Calculated properties

CSi5 [C222] by PBEsol0 → theoretical energy band gap 0.96 eV
monoclinic C$_{14}$H$_{8}$Se$_{2}$ [P2$_{1}$/c], at 6 GPa by GW (G₀W₀@PBE) → theoretical energy band gap 3.41 eV